Simulation summary

r2SCAN on r2SCAN+rVV10 geometries run on bare (0001)-oriented ruthenium surface, surface Ru atom (bonded to 9 Ru, and to Si of the adsorbate; level with the adsorbate-free surface's top heavy atom; one of 2 alike) beside intact adsorbed SiCl2, adsorption density 0.99 nm⁻² (remark: at best metastable, as a reacted form is lower) finished: Ru Bader charge (ground state) = -0.28 e, net Bader charge of the core-ionized ruthenium atom, core-hole charge included = -0.55 e